Simulation summary

cubic ordered Mg$_{0.125}$Zn$_{0.875}$Se (F-43m, No. 216), point defect As$_{Zn}$, at the 4b lattice site of an ordered alloy, with 4 selenium neighbours averaging 2.47 Å from the site, grown to favour this defect most, with arsenic at a chemical potential of 0 eV and zinc at -1.47 eV, taking the pure elements as zero
functional: r2SCAN with HSE06 band edges
remark: the defect may not keep this charge in a larger cell; an unsure finite-size correction; not checked against measurements
energy of formation for net charge +3 with the electron chemical potential at the VBM: 0.41 eV

C40 moly disilicide, point defect Pd$_{i}$, under the most favourable growth conditions for the dopant, Δμ_Pd = -0.78 eV relative to the elemental phase
functional: r2SCAN with HSE06 band edges
remark: an unsure finite-size correction; a lower state may be missing; not checked against measurements
energy of formation for net charge 0 with the electron chemical potential at the VBM: 5.09 eV
energy of formation for net charge -2 with the electron chemical potential at the VBM: 6.20 eV
energy of formation for net charge -4 with the electron chemical potential at the VBM: 7.48 eV
formation energy for E$_{F}$ in the middle of the band gap: 5.09 eV

stibnite diantimony trisulfide (Pnma, No. 62), point defect Pd$_{Sb}$, 4c site, 5 S neighbors, mean distance 2.70 Å, chemical potentials giving the lowest formation energy: Δμ(Pd) = -0.85 eV, Δμ(Sb) = -0.66 eV (elemental references)
functional: r2SCAN+rVV10 with HSE06 band edges
remark: not checked against measurements
energy of formation for net charge +1 with the electron chemical potential at the VBM: 0.76 eV
energy of formation for net charge 0 with the electron chemical potential at the VBM: 1.14 eV
energy of formation for net charge -1 with the electron chemical potential at the VBM: 1.93 eV
energy of formation for net charge -2 with the electron chemical potential at the VBM: 3.51 eV
energy of formation for net charge -3 with the electron chemical potential at the VBM: 4.48 eV
formation energy for E$_{F}$ in the middle of the band gap: 1.02 eV

rhombohedral yttrium oxide fluoride, point defect Fe$_{Y}$, Δμ$_{i}$ = 0 for all elements, relative to the elemental phases
functional: HSE
remark: a hybrid suits this metal reservoir poorly; not checked against measurements
energy of formation for net charge -1 with the electron chemical potential at the VBM: 9.72 eV
energy of formation for net charge -2 with the electron chemical potential at the VBM: 15.64 eV

CuAu-ordered Ga$_{0.5}$Al$_{0.5}$As, point defect Ce$_{Al}$, ordered alloy, at the chemical-potential limit that minimizes the defect formation energy, μ_Ce = -3.54 eV and μ_Al = -1.25 eV referenced to the elements
functional: r2SCAN with HSE06 band edges
remark: not checked against measurements
energy of formation for net charge +1 with the electron chemical potential at the VBM: 2.55 eV
energy of formation for net charge 0 with the electron chemical potential at the VBM: 2.82 eV
energy of formation for net charge -1 with the electron chemical potential at the VBM: 4.98 eV
energy of formation for net charge -2 with the electron chemical potential at the VBM: 7.42 eV
formation energy for E$_{F}$ in the middle of the band gap: 2.82 eV

orthorhombic Sb2Se3 (Pnma), Ag on Sb's site, on the 4c site with 6 Se neighbours at a mean 2.95 Å, in the growth that favours it most, with chemical potentials relative to the elements of -0.16 eV for Ag and -0.65 eV for Sb
functional: r2SCAN+rVV10 with HSE06 band edges
remark: not checked against measurements
energy of formation for net charge +2 with the electron chemical potential at the VBM: 0.80 eV
energy of formation for net charge +1 with the electron chemical potential at the VBM: 0.75 eV

rhombohedral Bi$_{3}$SbTe$_{6}$ (R-3m, No. 166), point defect Ta$_{i}$, chemically ordered alloy, elemental reservoirs (Δμ$_{i}$ = 0 for all species)
functional: HSE
remark: a lower state may be missing; an unsure finite-size correction; a hybrid suits this metal reservoir poorly; not checked against measurements
energy of formation for net charge +5 with the electron chemical potential at the VBM: -0.05 eV

wurtzite cadmium monosulfide, point defect Bi$_{Cd}$, optimal growth conditions for doping, Bi at 0 eV and Cd at -0.81 eV on a chemical-potential scale where the pure elements are 0
functional: r2SCAN+rVV10 with HSE06 band edges + a polaron self-interaction correction
remark: not checked against measurements
energy of formation for net charge 0 with the electron chemical potential at the VBM: 1.46 eV

rhombohedral Bi2Se3 (R-3m), Er on Bi's site, with chemical potentials relative to the elements of 0 eV for Er and 0 eV for Bi
functional: r2SCAN+rVV10 with HSE06 band edges
remark: the guest's 4f shell is frozen; not checked against measurements
energy of formation for net charge +2 with the electron chemical potential at the VBM: -3.32 eV
energy of formation for net charge 0 with the electron chemical potential at the VBM: -4.09 eV
formation energy for E$_{F}$ in the middle of the band gap: -4.09 eV

tetragonal ordered In$_{0.5}$Al$_{0.5}$P (P-4m2, No. 115), point defect Pt$_{Al}$, optimal growth conditions for doping, Pt at -1.34 eV and Al at -0.98 eV on a chemical-potential scale where the pure elements are 0
functional: r2SCAN with HSE06 band edges
remark: the defect may not keep this charge in a larger cell; not checked against measurements
energy of formation for net charge +3 with the electron chemical potential at the VBM: 2.34 eV

Al2SbAs (P-4m2), I on As's site, an ordered alloy, in the growth that favours it most, with chemical potentials relative to the elements of -1.06 eV for I and -1.22 eV for As
functional: r2SCAN+rVV10 with HSE06 band edges
remark: not converged with the cell's size; not checked against measurements
energy of formation for net charge +2 with the electron chemical potential at the VBM: 0.14 eV
formation energy for E$_{F}$ in the middle of the band gap: 1.47 eV

zinc-blende aluminium antimonide, point defect Ca$_{Al}$, optimal growth conditions for doping, Ca at -2.25 eV and Al at -0.48 eV on a chemical-potential scale where the pure elements are 0
functional: r2SCAN+rVV10 with HSE06 band edges
remark: not converged with the cell's size; not checked against measurements
energy of formation for net charge +1 with the electron chemical potential at the VBM: 2.20 eV

In3AlAs4 (P-43m), Ir on Al's site, an ordered alloy, in the growth that favours it most, with chemical potentials relative to the elements of -1.1 eV for Ir and -0.93 eV for Al
functional: r2SCAN+rVV10 with HSE06 band edges
remark: not checked against measurements
energy of formation for net charge +2 with the electron chemical potential at the VBM: 2.08 eV
energy of formation for net charge +1 with the electron chemical potential at the VBM: 2.42 eV
energy of formation for net charge 0 with the electron chemical potential at the VBM: 3.10 eV
energy of formation for net charge -1 with the electron chemical potential at the VBM: 4.05 eV
formation energy for E$_{F}$ in the middle of the band gap: 2.94 eV

cubic SrTiO3 (Pm-3m), Ca on Sr's site, in the growth that favours it most, with chemical potentials relative to the elements of -5.34 eV for Ca and -5.37 eV for Sr
functional: r2SCAN with HSE06 band edges
remark: not checked against measurements
energy of formation for net charge +2 with the electron chemical potential at the VBM: -0.73 eV
energy of formation for net charge 0 with the electron chemical potential at the VBM: 0.24 eV
formation energy for E$_{F}$ in the middle of the band gap: 0.24 eV

Al8SbAs7 (F-43m), Cu on Al's site, an ordered alloy, on the 16e site with 3 As + 1 Sb neighbours at a mean 2.49 Å, in the growth that favours it most, with chemical potentials relative to the elements of -0.09 eV for Cu and -0.54 eV for Al
functional: r2SCAN with HSE06 band edges + a polaron self-interaction correction
remark: not checked against measurements
energy of formation for net charge -1 with the electron chemical potential at the VBM: 2.46 eV

ordered Hf$_{0.5}$Zr$_{0.5}$O$_{2}$ (P-1, No. 2), point defect Se$_{O}$, ordered alloy, Wyckoff 2i, site environment 1 Hf + 2 Zr + 1 O, d$_{avg}$ = 2.20 Å, optimal growth for incorporation on this site, Δμ(Se) = -0.21 eV and Δμ(O) = -3.46 eV vs. the pure elements
functional: r2SCAN with HSE06 band edges
remark: not checked against measurements
energy of formation for net charge +3 with the electron chemical potential at the VBM: -2.48 eV
energy of formation for net charge +2 with the electron chemical potential at the VBM: -1.18 eV
energy of formation for net charge +1 with the electron chemical potential at the VBM: 1.28 eV
energy of formation for net charge 0 with the electron chemical potential at the VBM: 3.27 eV
formation energy for E$_{F}$ in the middle of the band gap: 3.27 eV

cubic ordered Mg$_{0.75}$Cd$_{0.25}$Te (P-43m, No. 215), point defect P$_{Cd}$, chemically ordered alloy, elemental reservoirs (Δμ$_{i}$ = 0 for all species)
functional: HSE
remark: not checked against measurements
energy of formation for net charge -2 with the electron chemical potential at the VBM: 7.12 eV
energy of formation for net charge -3 with the electron chemical potential at the VBM: 9.67 eV

cubic Y2O3 (Ia-3), Ru on Y's site, on the 8a site with 6 O neighbours at a mean 2.28 Å, in the growth that favours it most, with chemical potentials relative to the elements of 0 eV for Ru and -6.74 eV for Y
functional: r2SCAN with HSE06 band edges
remark: the defect may not keep this charge in a larger cell; an unsure finite-size correction; not checked against measurements
energy of formation for net charge +5 with the electron chemical potential at the VBM: -3.46 eV
energy of formation for net charge -5 with the electron chemical potential at the VBM: 27.27 eV

cristobalite-like germanium(IV) selenide (I-42d, No. 122), point defect Ir$_{Ge}$, optimal growth conditions for doping, Ir at -1.35 eV and Ge at -0.9 eV on a chemical-potential scale where the pure elements are 0
functional: r2SCAN+rVV10 with HSE06 band edges
remark: not checked against measurements
energy of formation for net charge +2 with the electron chemical potential at the VBM: 1.71 eV
energy of formation for net charge +1 with the electron chemical potential at the VBM: 1.67 eV
energy of formation for net charge 0 with the electron chemical potential at the VBM: 2.38 eV
energy of formation for net charge -1 with the electron chemical potential at the VBM: 3.62 eV
energy of formation for net charge -2 with the electron chemical potential at the VBM: 5.45 eV
energy of formation for net charge -3 with the electron chemical potential at the VBM: 7.43 eV

cubic zinc telluride, point defect Ir$_{Zn}$, optimal growth conditions for doping, Ir at 0 eV and Zn at -0.56 eV on a chemical-potential scale where the pure elements are 0
functional: r2SCAN+rVV10 with HSE06 band edges
remark: not checked against measurements
energy of formation for net charge +2 with the electron chemical potential at the VBM: 1.78 eV
energy of formation for net charge +1 with the electron chemical potential at the VBM: 1.96 eV
energy of formation for net charge 0 with the electron chemical potential at the VBM: 2.41 eV
energy of formation for net charge -1 with the electron chemical potential at the VBM: 3.76 eV
energy of formation for net charge -2 with the electron chemical potential at the VBM: 6.01 eV
formation energy for E$_{F}$ in the middle of the band gap: 2.41 eV

sinoite (disilicon dinitride oxide), point defect Ru$_{i}$, Δμ$_{i}$ = 0 for all elements, relative to the elemental phases
functional: HSE
remark: a lower state may be missing; a hybrid suits this metal reservoir poorly; not checked against measurements
energy of formation for net charge +2 with the electron chemical potential at the VBM: 0.08 eV

C-type dysprosium oxide, Pd replacing Dy, site 8a, first shell 6 × O at 2.28 Å on average, in the dopant's best-case growth limit, with Pd at -0.15 eV and Dy at -7.83 eV versus their elemental reference phases
functional: r2SCAN with HSE06 band edges
remark: the guest's 4f shell is frozen; not checked against measurements
energy of formation for net charge +1 with the electron chemical potential at the VBM: -0.76 eV
energy of formation for net charge 0 with the electron chemical potential at the VBM: 1.63 eV
energy of formation for net charge -1 with the electron chemical potential at the VBM: 4.30 eV
energy of formation for net charge -2 with the electron chemical potential at the VBM: 8.26 eV
energy of formation for net charge -3 with the electron chemical potential at the VBM: 12.32 eV
formation energy for E$_{F}$ in the middle of the band gap: 1.58 eV

Ge4SeS3 (P-1), interstitial C, an ordered alloy, in the growth that favours it most, with chemical potentials relative to the elements of 0 eV for C
functional: r2SCAN+rVV10 with HSE06 band edges
remark: a lower state may be missing; not checked against measurements
energy of formation for net charge -2 with the electron chemical potential at the VBM: 4.46 eV
formation energy for E$_{F}$ in the middle of the band gap: 2.85 eV

cubic scandium sesquioxide, point defect Ar$_{i}$, Δμ$_{i}$ = 0 for all elements, relative to the elemental phases
functional: HSE
remark: a lower state may be missing; the guest may have taken a host atom's site; not checked against measurements
energy of formation for net charge +2 with the electron chemical potential at the VBM: 3.04 eV

Ga7AlAs8 (F-43m), Nb on Al's site, an ordered alloy, in the growth that favours it most, with chemical potentials relative to the elements of -1.35 eV for Nb and -1.01 eV for Al
functional: r2SCAN with HSE06 band edges
remark: not checked against measurements
energy of formation for net charge +2 with the electron chemical potential at the VBM: 2.00 eV
energy of formation for net charge +1 with the electron chemical potential at the VBM: 2.00 eV
energy of formation for net charge 0 with the electron chemical potential at the VBM: 2.35 eV
energy of formation for net charge -2 with the electron chemical potential at the VBM: 6.30 eV
formation energy for E$_{F}$ in the middle of the band gap: 2.35 eV

rhombohedral barium metatitanate, point defect Mn$_{Ba}$, optimal growth conditions for doping, Mn at -1.58 eV and Ba at -4.31 eV on a chemical-potential scale where the pure elements are 0
functional: r2SCAN with HSE06 band edges
remark: not converged with the cell's size; not checked against measurements
energy of formation for net charge +3 with the electron chemical potential at the VBM: -2.32 eV

GaAl3P4 (P-43m), interstitial Fe, an ordered alloy, in the growth that favours it most, with chemical potentials relative to the elements of -0.09 eV for Fe
functional: r2SCAN with HSE06 band edges
remark: a lower state may be missing; an unsure finite-size correction; not checked against measurements
energy of formation for net charge +3 with the electron chemical potential at the VBM: 0.35 eV

wurtzite BeO (P63mc), Se on O's site, with the pure elements as reservoirs
functional: HSE
remark: an unsure finite-size correction; not checked against measurements
energy of formation for net charge +6 with the electron chemical potential at the VBM: 2.27 eV

zinc-blende boron nitride, point defect Sc$_{B}$, optimal growth conditions for doping, Sc at -2.06 eV and B at -0.33 eV on a chemical-potential scale where the pure elements are 0
functional: r2SCAN with HSE06 band edges + a polaron self-interaction correction
remark: not converged with the cell's size; not checked against measurements
energy of formation for net charge +1 with the electron chemical potential at the VBM: 7.41 eV

rutile titanium(IV) oxide, point defect Mo$_{i}$, Δμ$_{i}$ = 0 for all elements, relative to the elemental phases
functional: HSE
remark: a lower state may be missing; the guest may have taken a host atom's site; a hybrid suits this metal reservoir poorly; not checked against measurements
energy of formation for net charge +5 with the electron chemical potential at the VBM: -11.81 eV
energy of formation for net charge +4 with the electron chemical potential at the VBM: -9.23 eV

cubic BAs (F-43m), K on B's site, in the growth that favours it most, with chemical potentials relative to the elements of -1.74 eV for K and -0.24 eV for B
functional: r2SCAN with HSE06 band edges
remark: not converged with the cell's size; not checked against measurements
energy of formation for net charge 0 with the electron chemical potential at the VBM: 8.75 eV
energy of formation for net charge -1 with the electron chemical potential at the VBM: 9.73 eV
energy of formation for net charge -2 with the electron chemical potential at the VBM: 11.24 eV
formation energy for E$_{F}$ in the middle of the band gap: 8.75 eV

rutile GeO2 (P42/mnm), Mn on Ge's site, in the growth that favours it most, with chemical potentials relative to the elements of -4 eV for Mn and -3.25 eV for Ge
functional: r2SCAN with HSE06 band edges
remark: a lower state may be missing; not checked against measurements
energy of formation for net charge +1 with the electron chemical potential at the VBM: 0.99 eV